{"formula": "orthorhombic Rb2CoO3", "sg": "Cmcm, No. 63", "xc": "r²SCAN", "volume per atom [A^3/atom]": 20}
{"formula": "monoclinic TlGaAlF7", "sg": "C2/m, No. 12", "xc": "r2SCAN+rVV10", "volume per atom [A^3/atom]": 13}